Simulation summary

Crystal & Symmetry & System & Method & Result \\
\hline
2H-CuAlO$_{2}$ & - & (10$\bar{1}$0)-oriented surface, 7.4 Å thick film & HSE06 hybrid DFT & calculated E$_{g}$ 2.76 eV \\
pyrite-type PbO$_{2}$ & - & Zn on the Pb site (ZnPb), Zn doping level: 25% & optB88-vdW+U & calculated E$_{gap}$ (HOMO-LUMO) 0.000 eV \\
Mo$_{2}$GaC (molybdenum gallium carbide) & R3m, rhombohedral & (11$\bar{2}$0)-oriented surface, 4.5 Å thick film & SevenNet-l3i5 (machine-learned potential) & surface formation energy 1.92 J/m2 \\
Bi2 O9 Si3 & P6$_{3}$/m, hexagonal & Ge on the O site (GeO) (next to 2 Si), 1-in-18 replacement & DFT (PBEsol) & calculated largest E$_{g}$ near the Fermi energy 1.365 eV; calculated E$_{gap}$ (HOMO-LUMO) 1.365 eV \\